Calculated properties

| Compound | Symmetry | Case | Functional | Remark | Result |
|---|---|---|---|---|---|
| Mg2Co2Ge | C2/m | As substituting for Ge, 1 in 6 | AM05 | doubtful | total spin moment m$_s$ of the cell 0.108 μB; largest local spin magnetic moment μ$_{spin}$ 0.013 μB |
| Zr$_6$RhAl$_2$ | P$\bar{6}$2m | H$_{\mathrm{i}}^{×}$ defect, 27-atom supercell, elemental reference states | DFT (PBEsol) | - | defect formation energy -0.80 eV |
| Sr2TaO4 | I4/mmm | (100) surface, 10.0 Å film | N12 | doubtful: it includes the strain energy of another functional's geometry | γ$_{surf}$ 0.94 J/m^2 |
| ordered Mg$_{0.5}$Cd$_{0.5}$S | P3m1 | Mg$_{\mathrm{Cd}}^{×}$ defect (site 1 of 2), 32-atom supercell, elemental reference states | PBEsol+D3(BJ) | - | defect formation energy -1.68 eV |
| Mg$_2$Lu Laves phase | - | - | DFT (PBEsol) | - | electronic DOS in a window of about ±0.4 eV centered on the Fermi energy 0.940 states/eV per atom; Hill-averaged shear modulus G$_H$ 27.05 GPa; E$_{Hill}$ 67.98 GPa; stiffness matrix element C11 86.18 GPa; stiffness matrix element C12 29.02 GPa; stiffness matrix element C13 24.49 GPa |
| LaY$_2$Sc$_3$O$_9$ | P1 | Ca$_{\mathrm{Y}}$ defect (site 1 of 2), 1/4 substitution | MS2 | - | total spin moment m$_s$ of the cell 1 μB; largest local spin magnetic moment μ$_{spin}$ 0.529 μB |
| Cs2PbGeBr6 | I4/mmm | Cl substituting for Br, 1 in 18 | HSE06 hybrid DFT | - | a-axis lattice constant 8.151 Å; c-axis length 11.53 Å; average distance from the dopant site to its 2 nearest neighbors 2.774 Å; relative change in mean atomic volume 0.093 % |
| TiAuIn$_2$ | P4/mmm | In$_{\mathrm{Au}}^{×}$ defect, supercell size: 32 atoms | DFT (PBEsol) | - | electronic DOS in a window of about ±0.4 eV centered on the Fermi energy 0.498 states/eV per atom |
| Ni3Cu4 | C2/m | - | r²SCAN+rVV10 | - | E$_{form}$ 0.13 eV atom⁻¹ |
| Cu2BiSbS2F4 | Amm2 | - | DFT (PBEsol) | - | volume 17.0 A^3/atom |
| YFeIrSi$_2$ | I$\bar{4}$m2 | - | DFT (PBEsol) | without LO-TO splitting | top zone-centre optical mode 443 cm-1 |
| ZrSnSe$_4$ | Cmc2$_1$ | atomically thin sheet, 1-layer | rVV10 | - | cleavage energy 0.39 J/m^2 |
| Sc3AgIn2 | P4/mmm | (110) surface, 4.7 Å film | PET-MAD-S 1.6 (machine-learned potential) | - | γ$_{surf}$ 1.16 J/m^2 |
| BaMg$_3$ | P6$_3$/mmc | (10$\bar{1}$1)-oriented surface, 8.2-Å-thick slab | HSE06 hybrid DFT | - | calculated bandgap energy 0.00 eV |
| Ti3Mo3Ge2Si | P-62m | (10-10) surface, 18.1 Å film | SevenNet-l3i5 (machine-learned potential) | - | γ$_{surf}$ 1.87 J/m^2 |
| Ti$_2$CSb | P6$_3$/mmc | (11$\bar{2}$0)-oriented surface, 8.0-Å-thick slab | SOGGA | doubtful | electronic DOS in a window of about ±0.2 eV centered on the Fermi energy 0.616 states/eV per atom |
| TaNbAu | Ima2 | - | DFT (PBEsol) | - | electronic DOS in a window of about ±0.4 eV centered on the Fermi energy 0.904 states/eV per atom; excess enthalpy over a mechanical mixture of I4/mcm Nb$_2$Au and I4/mcm Ta$_2$Au 0.010 meV/atom |
| La$_2$AgGa$_2$ | P4/mbm | - | r2SCAN meta-GGA | - | a-axis lattice constant 7.279 Å; c-axis length 4.743 Å; crystal density 6.941 g/cm^3; nearest-neighbor distance averaged over all atoms 2.909 Å; shortest nearest-neighbor distance 2.716 Å |
| CaNiAsN | P4/nmm | (100)-oriented surface, 5.5-Å-thick slab | MACE-MPA-0 (machine-learned potential) | - | γ$_{surf}$ 1.03 J/m^2 |
| AlCu | - | film with its surfaces parallel to the (010) planes, thickness ≈ 8 Å, indices referred to the ordered cell | r2SCAN meta-GGA | doubtful | electronic DOS in a window of about ±0.2 eV centered on the Fermi energy 0.345 states/eV per atom |
| MgIrRhAl | F$\bar{4}$3m | Ir$_{\mathrm{Rh}}^{×}$ defect, supercell size: 32 atoms | r²SCAN-L | - | electronic DOS in a window of about ±0.4 eV centered on the Fermi energy 0.305 states/eV per atom |
| Cs$_2$SbOF$_5$ | I4mm | - | HISS | - | electron effective mass m* 0.67 m_e |
| ZrNbMn$_2$ | P4/mmm | (110)-oriented surface, 4.3-Å-thick slab | DFT (PBEsol) | - | work function Φ 4.09 eV |
| Ge$_4$SiC | I$\bar{4}$m2 | Ga$_{\mathrm{Ge}}$ defect (next to 2 C and 2 Ge), 1/20 substitution | HSE06 hybrid DFT | - | energy of substitution -0.17 eV |